Computed values

At the DFT (r2SCAN) level, hexagonal CaCdGe in P-62m, #189 (remark: without LO-TO splitting) shows a highest optical phonon frequency at Γ of 217 1/cm.
According to DFT (r2SCAN), Zr2CS MAX phase (remark: without LO-TO splitting) has a highest optical phonon frequency at Γ of 567 1/cm.
At the DFT (r2SCAN) level, MgTeO4 in P2/c (remark: without LO-TO splitting) shows a highest optical phonon frequency at Γ of 821 1/cm.
According to DFT (r2SCAN), monoclinic WTe3O12 in P2, #3 (remark: without LO-TO splitting) has a highest optical phonon frequency at Γ of 912 1/cm.
According to DFT (r2SCAN), K2Pt(CN)4 in Pccn (remark: without LO-TO splitting) has a highest optical phonon frequency at Γ of 2221 1/cm.
According to r2SCAN+rVV10, rhombohedral CsInAl2I8 in R-3, #148 (remark: without LO-TO splitting) has a highest optical phonon frequency at Γ of 350 1/cm.
At the DFT (r2SCAN) level, rhombohedral Sr4SnO6 in R-3c, #167 (remark: without LO-TO splitting) shows a highest optical phonon frequency at Γ of 569 1/cm.
According to DFT (r2SCAN), orthorhombic BaGdO3 in Imma, #74 (remark: has imaginary modes; without LO-TO splitting) has a highest optical phonon frequency at Γ of 568 1/cm.
According to DFT (r2SCAN), tetragonal Sr3Ge2O7 in I4/mmm, #139 (remark: without LO-TO splitting) has a highest optical phonon frequency at Γ of 679 1/cm.
At the r2SCAN+U level, monoclinic BaVWO6 in C2, #5 (remark: has imaginary modes; without LO-TO splitting) shows a highest optical phonon frequency at Γ of 805 1/cm.
According to DFT (r2SCAN), trigonal Sr2CdZnO2S2 in P3m1, #156 (remark: without LO-TO splitting) has a highest optical phonon frequency at Γ of 600 1/cm.
According to DFT (r2SCAN), monoclinic Ca3ZrSi2O9 in P21/c, #14 (remark: without LO-TO splitting) has a highest optical phonon frequency at Γ of 1048 1/cm.